Simulation summary

At the DD-r2SCANH level, rubidium magnesium arsenide (RbMgAs) [P4/nmm] (on the lattice of RbMgSb) shows a calculated VBM–CBM gap of 1.5 eV.
According to rMGGAC, iron aluminum germanide (Fe₆AlGe₂) [P6̄2m] has a calculated VBM–CBM gap of 0.0 eV.
According to rev-vdW-DF2, ScSeCl₇ [P1] (on the lattice of AlSeCl7) has a calculated VBM–CBM gap of 2.8 eV.
According to DFT-r2SCAN, yttrium cobalt germanide (YCoGe₂) [Cmcm] has a calculated VBM–CBM gap of 0.0 eV.
According to DFT-HSE06, cesium sodium tantalum selenide (CsNa₂TaSe₄) [I4̄2m] has a calculated VBM–CBM gap of 2.9 eV.
At the GW (G0W0@HSE06) level, In2Ga3AlAs6 [C222] (-1.5% biaxial strain in the (001) plane) shows a calculated VBM–CBM gap of 1.4 eV.
According to DFT-PBEsol, lutetium gallium oxide (Lu₃GaO) [Pm3̄m] has a calculated VBM–CBM gap of 0.0 eV.
According to HSE12, magnesium cadmium zinc telluride (MgCdZnTe₃) [P6₃mc] has a calculated VBM–CBM gap of 2.2 eV.
At the DFT-r2SCAN level, Ru2ZnGa [I4/mmm] (on the lattice of Fe2ZnGa) shows a calculated VBM–CBM gap of 0.0 eV.
At the mTASK level, C₂H₆Cl₅TaTe [Cmc2₁] shows a calculated VBM–CBM gap of 2.7 eV.
At the DFT-HSE06 level, intermetallic HfAu₄Zn [C2/m] shows a calculated VBM–CBM gap of 0.0 eV.
At the DD-r2SCANH level, NaTaF6 [Fm-3m] (+1% biaxial strain in the (111) plane) shows a calculated VBM–CBM gap of 13.1 eV.
At the DFT-r2SCAN level, intermetallic CrRu₂ [C2/m] shows a calculated VBM–CBM gap of 0.0 eV.
At the vdW-DF-cx level, Hf4AlC2Te [P-6m2] shows a calculated VBM–CBM gap of 0.0 eV.
According to DFT-HSE06, Sn₃Ge₆Si₅ [R3m] has a calculated VBM–CBM gap of 0.3 eV.
At the DFT-HSE06 level, ruthenium nickel silicide (RuNi₂Si₄) [R3̄m] shows a calculated VBM–CBM gap of 0.0 eV.